First-principles data

Q: What does r2SCAN give for MgCdSi2As4 (space group I-4)?
A: The field gradient Vzz (Mg) is 1.18 ×10²¹ V/m², the field gradient's asymmetry (Mg) is 0.00, the quadrupole coupling size (Mg) is 5.67 MHz, the highest NQR line (Mg) is 1.70 MHz, the field gradient Vzz (Cd) is 5.58 ×10²¹ V/m² and the field gradient's asymmetry (Cd) is 0.00.

Q: What does r2SCAN give for Ti4Mn3Cu (space group P4/mmm)?
A: The field gradient Vzz (Cu) is -3.00 ×10²¹ V/m², the field gradient's asymmetry (Cu) is 0.00, the quadrupole coupling size (Cu) is 15.9 MHz and the highest NQR line (Cu) is 7.97 MHz.

Q: What does r2SCAN give for As4Hf2NiPd3Zr (space group Pm)?
A: The field gradient Vzz (Zr) is -3.15 ×10²¹ V/m², the field gradient's asymmetry (Zr) is 0.32, the quadrupole coupling size (Zr) is 13.4 MHz, the highest NQR line (Zr) is 3.94 MHz, the field gradient Vzz (Ni) is -2.47 ×10²¹ V/m² and the field gradient's asymmetry (Ni) is 0.28.

Q: What does r2SCAN give for Na2ThNpN4 (space group P2/m)?
A: The field gradient Vzz (Th) is 78.8 ×10²¹ V/m², the field gradient's asymmetry (Th) is 0.54, the quadrupole coupling size (Th) is 5923 MHz and the highest NQR line (Th) is 1689 MHz.

Task: estimate the r²SCAN+rVV10 result for TlGdSe4 (space group P4/nbm).
Answer: field gradient Vzz (Se) 52.7 ×10²¹ V/m² and field gradient's asymmetry (Se) 0.05

Task: estimate the r²SCAN+rVV10 result for Cs2BeBr4 (space group Pnma).
Answer: field gradient Vzz (Be) 0.022 ×10²¹ V/m², field gradient's asymmetry (Be) 0.82, quadrupole coupling size (Be) 0.028 MHz and highest NQR line (Be) 0.015 MHz

Task: estimate the r2SCAN result for GaGe3Ir4La2 (space group P-4m2).
Answer: field gradient Vzz (La) 4.11 ×10²¹ V/m², field gradient's asymmetry (La) 0.10, quadrupole coupling size (La) 20.5 MHz, highest NQR line (La) 4.39 MHz, field gradient Vzz (Ga) -2.60 ×10²¹ V/m² and field gradient's asymmetry (Ga) 0.00

Q: What does r2SCAN give for Pd3In2Ga2 (space group Immm)?
A: The field gradient Vzz (In) is 10.4 ×10²¹ V/m², the field gradient's asymmetry (In) is 0.07, the quadrupole coupling size (In) is 194 MHz, the highest NQR line (In) is 32.3 MHz, the field gradient Vzz (Ga) is 7.99 ×10²¹ V/m² and the field gradient's asymmetry (Ga) is 0.84.

Task: estimate the r2SCAN result for B4CrNb (space group Immm).
Answer: field gradient Vzz (Nb) 2.88 ×10²¹ V/m², field gradient's asymmetry (Nb) 0.03, quadrupole coupling size (Nb) 22.3 MHz, highest NQR line (Nb) 3.72 MHz, field gradient Vzz (Cr) 2.40 ×10²¹ V/m² and field gradient's asymmetry (Cr) 0.41

Task: estimate the r2SCAN result for InO6Sr2Zr (space group P21/c).
Answer: field gradient Vzz (Sr) -4.16 ×10²¹ V/m², field gradient's asymmetry (Sr) 0.43, quadrupole coupling size (Sr) 30.7 MHz, highest NQR line (Sr) 5.04 MHz, field gradient Vzz (In) 1.23 ×10²¹ V/m² and field gradient's asymmetry (In) 0.70

Q: What does r2SCAN give for Au3Cs3Tl (space group C2/m)?
A: The field gradient Vzz (Tl) is 17.5 ×10²¹ V/m² and the field gradient's asymmetry (Tl) is 0.26.

Q: What does r²SCAN+rVV10 give for Ag2SiTe3 (space group Imm2)?
A: The field gradient Vzz (Ag) is 2.17 ×10²¹ V/m², the field gradient's asymmetry (Ag) is 0.89, the field gradient Vzz (Si) is -2.78 ×10²¹ V/m² and the field gradient's asymmetry (Si) is 0.83.

Task: estimate the r2SCAN result for Ir2K3O6 (space group R-3).
Answer: field gradient Vzz (K) 2.65 ×10²¹ V/m², field gradient's asymmetry (K) 0.84, quadrupole coupling size (K) 3.86 MHz and highest NQR line (K) 2.14 MHz

Task: estimate the r2SCAN result for La12Ni6Si (space group Im-3).
Answer: field gradient Vzz (La) -5.64 ×10²¹ V/m², field gradient's asymmetry (La) 0.67, quadrupole coupling size (La) 28.1 MHz, highest NQR line (La) 5.74 MHz, field gradient Vzz (Ni) 6.85 ×10²¹ V/m² and field gradient's asymmetry (Ni) 0.43

Task: estimate the r2SCAN result for HP-LaPdSn.
Answer: field gradient Vzz (La) -3.20 ×10²¹ V/m², field gradient's asymmetry (La) 0.97, quadrupole coupling size (La) 15.9 MHz, highest NQR line (La) 3.07 MHz, field gradient Vzz (Sn) 10.3 ×10²¹ V/m² and field gradient's asymmetry (Sn) 0.12

Q: What does r²SCAN+U give for B2MoO6Sr (space group R-3)?
A: The field gradient Vzz (O) is -6.79 ×10²¹ V/m², the field gradient's asymmetry (O) is 0.87, the quadrupole coupling size (O) is 4.20 MHz and the highest NQR line (O) is 1.14 MHz.

Q: What does r2SCAN give for Ni2GaAl2 (space group P-3m1)?
A: The field gradient Vzz (Ga) is 12.8 ×10²¹ V/m², the field gradient's asymmetry (Ga) is 0.00, the quadrupole coupling size (Ga) is 53.0 MHz, the highest NQR line (Ga) is 26.5 MHz, the field gradient Vzz (Al) is -2.50 ×10²¹ V/m² and the field gradient's asymmetry (Al) is 0.00.

Task: estimate the r2SCAN result for Ni4P4Ti3 (space group Immm).
Answer: field gradient Vzz (Ni) 0.54 ×10²¹ V/m², field gradient's asymmetry (Ni) 0.77, quadrupole coupling size (Ni) 2.12 MHz and highest NQR line (Ni) 1.16 MHz

Task: estimate the r2SCAN result for AgPd5Y2 (space group I4/mmm).
Answer: field gradient Vzz (Y) 1.50 ×10²¹ V/m², field gradient's asymmetry (Y) 0.46, field gradient Vzz (Ag) -8.88 ×10²¹ V/m² and field gradient's asymmetry (Ag) 0.00

Q: What does r²SCAN+rVV10 give for CrSeTe (space group P21/m)?
A: The field gradient Vzz (Cr) is -0.40 ×10²¹ V/m², the field gradient's asymmetry (Cr) is 0.23, the quadrupole coupling size (Cr) is 1.43 MHz, the highest NQR line (Cr) is 0.723 MHz, the field gradient Vzz (Te) is -12.7 ×10²¹ V/m² and the field gradient's asymmetry (Te) is 0.51.

Q: What does r²SCAN+U give for ZnSnVF6 (space group P-31c)?
A: The field gradient Vzz (V) is 0.68 ×10²¹ V/m², the field gradient's asymmetry (V) is 0.00, the quadrupole coupling size (V) is 0.853 MHz, the highest NQR line (V) is 0.183 MHz, the field gradient Vzz (F) is -6.20 ×10²¹ V/m² and the field gradient's asymmetry (F) is 0.36.

Task: estimate the r2SCAN result for Fe4SbZr (space group F-43m).
Answer: field gradient Vzz (Zr) 0.00 ×10²¹ V/m², field gradient Vzz (Fe) -9.94 ×10²¹ V/m², field gradient's asymmetry (Fe) 0.00 and field gradient Vzz (Sb) 0.00 ×10²¹ V/m²

Task: estimate the r2SCAN result for AgCuSe2 (space group C2/m).
Answer: field gradient Vzz (Ag) -13.8 ×10²¹ V/m², field gradient's asymmetry (Ag) 0.12, field gradient Vzz (Cu) -2.53 ×10²¹ V/m², field gradient's asymmetry (Cu) 0.50, quadrupole coupling size (Cu) 13.4 MHz and highest NQR line (Cu) 7.00 MHz

Q: What does r2SCAN give for Bi2TeTi8 (space group C2/m)?
A: The field gradient Vzz (Bi) is -7.43 ×10²¹ V/m², the field gradient's asymmetry (Bi) is 0.69, the quadrupole coupling size (Bi) is 75.8 MHz, the highest NQR line (Bi) is 12.1 MHz, the field gradient Vzz (Te) is 14.5 ×10²¹ V/m² and the field gradient's asymmetry (Te) is 0.40.